According to PBEsol, FeNi4 in I4/m, tetragonal has a smallest principal value of the phonon-limited resistivity tensor at room temperature of 2.25 micro-ohm cm, a mean spin polarisation of the phonon-limited current of 96 %, a magnitude of the average transport spin polarization (electron–phonon scattering only) of 96 % and a max. current spin polarization P_max over all directions (e–ph scattering only) of 96 %.